Zn and Ti co-doped wurtzite AlN (8.33% and 8.33% of cation sites, respectively), (0001) layer biaxially strained by -3%, one Al40Zn4Ti4N48 quasirandom cell, no configurational averaging / LDA (remark: not checked against measurements) / cell length a 3.026 Å / unit-cell edge c 5.059 Å
hydroxylated monoclinic ZrO2(-111) with 4.5 bridging OH/nm², reaction OH* + CF3COOH → O2CCF3* + H2O (surface group's replacement), cell cross-section 1.33 nm² parallel to the surface / ωB97M-V//r2SCAN+rVV10 (remark: not checked against measurements) / energy of the separated products relative to the separated reactants, at the best site found -1.37 eV
c-BN, C_B / HSE06 (remark: this method missed its lab check) / highest stable charge q 1 e / lower limit of the stable charge states -1 e
Ru(Me-amd)2(CO)2/H2 thermal ALD process for Ru on Ru(0001), doses: 10 Pa for 2 s then 100 Pa for 10 s, with 5 s purges, Me-amd: N,N'-dimethylacetamidinate / a mean-field microkinetic model on r2SCAN+rVV10//rev-vdW-DF2 (worse than guessing on published processes) (remark: this model missed its lab check; the model has no sink for the precursor's carbon, so any that stays limits growth; no growth of Ru; that may be false, as this functional puts deposition too far uphill; not yet steady) / net Ru loading per cycle at T = 200 °C 0.0094 atoms/nm²
baddeleyite-type HfO2, Ir_Hf / HSE06 (remark: spin-orbit coupling matters here, and is left out; less sure for a partly filled d or f shell; the host's gap may be too narrow) / (-/3-) defect level above the top of the valence band 4.44 eV / (-/3-) defect level below the bottom of the conduction band 1.24 eV
Pt(111) (clean surface), reaction Hf(NMe2)4 → C8H23HfN4* + H* (by C-H scission; Hf(NMe2)4 = tetrakis(dimethylamido)hafnium) at a full inhibitor layer of (dimethylamino)trimethylsilane (bound by SiMe3(NMe2) → SiC5H14N* + ½ H2; 1.8 per nm²), 10 Pa gas pressure, 1.67 nm² cell / transition-state theory on optB88-vdW//r2SCAN+rVV10 (remark: not checked against measurements; assumes that the H is carried off; from a constrained structure, not a true saddle; with estimated vibrations) / log10 of the net rate per site in s⁻¹ at 150 °C, ignoring competing reactions -4.2 / log10 of the net rate per site in s⁻¹ at 250 °C, ignoring competing reactions -4.6 / log10 of the net rate per site in s⁻¹ at 350 °C, ignoring competing reactions -4.8
gas-phase silyl group transfer between VOCl3 and Si2H6 producing VO(SiH3)Cl2 and SiH3Cl / ωB97X-D3(BJ) / activation entropy at 298 K and 1 bar relative to the separated reactants on the singlet surface -168.9 J/(mol K) / ZPE(TS) − ΣZPE(isolated reactants) for the singlet path 8.1 kJ/mol
CH3CCH adsorbed at the Si-terminated (011) face of MnP-structured RhSi, with axes b < a < c / detailed balance with unit sticking on r2SCAN+rVV10//rev-vdW-DF2 (remark: the same calculation in rev-vdW-DF2 missed its lab check on binding energies) / log10 of the desorption rate constant in s⁻¹ at 200 °C -5.8 / log10 of the desorption rate constant in s⁻¹ at 300 °C -1.7 / log10 of the desorption rate constant in s⁻¹ at 400 °C 1.2
Si vacancy near the interface of coherently strained Si0.5Ge0.5 on a Si(001) substrate, site with 4 bonded Si neighbours, 2.0 Å into Si from interface 1 / HSE06 (remark: one site in one model; one charge is only metastable; a nearby site is lower; a lower state of another sort isn't counted; this method missed its lab check) / ET,vert(+1→0) − EV(Si0.5Ge0.5) -0.14 eV / E(q = 0, geometry of q = +1) − E(q = 0, relaxed geometry) 0.15 eV / configuration-coordinate difference ΔQ between the +1 and 0 charge states 4.9 amu^½ Å
gaseous WH2Cl4, name: tetrachlorodihydridotungsten / binary-encounter-Bethe (BEB) theory on Hartree-Fock orbitals with an ωB97M-V threshold (remark: not checked against measurements; Hartree-Fock's electronic state may differ from DFT's) / total electron-impact ionization cross section Q_ion(100 eV) 16.2 Å² / total electron-impact ionization cross section Q_ion(200 eV) 12.7 Å² / total electron-impact ionization cross section Q_ion(500 eV) 7.36 Å² / total electron-impact ionization cross section Q_ion(1000 eV) 4.44 Å²
a-Ga-Zn-O (cation ratio Ga:Zn = 1:1), O atom (bonded to 3 Ga; 2.90 Å from the defect) at interstitial H (charge -1; as H on metal; nearest metals Zn at 1.6 Å, Ga at 2.2 Å, Ga at 2.4 Å, Ga at 2.9 Å and Ga at 3.0 Å) / HSE06 on r2SCAN geometries (remark: such values missed their lab check; a learned potential made the glass; usually not the lowest form at this charge) / ¹⁷O C_Q 5.51 MHz
clean α-Al2O3(0001) surface, surface Al atom (bonded to 5 O; 0.7 Å below the adsorbate-free surface's top heavy atom) beside reacted SiF2 (split into Si (on O) and 2 × F (on Al)), θ = 0.73 nm⁻² / r2SCAN on r2SCAN+rVV10 geometries (remark: other products may be lower) / ground-state QTAIM charge of Al 2.48 e / Al Bader charge (core-hole state, incl. hole charge) 2.92 e